Simulation summary

α-In2Se3-type monolayer of GaInSeTe2 with Te-Ga-Se-In-Te stacking from the bottom, reference: polar form with bottom tetrahedral metal, AbCaB configuration with both cations octahedral and the middle anion centred, at its own equilibrium lattice constant by DFT (PBEsol) (remark: not checked against measurements; the gap closes away from the polar form, so it's sensitive to the k-mesh) → E − E_polar 466.36 meV per 5-atom cell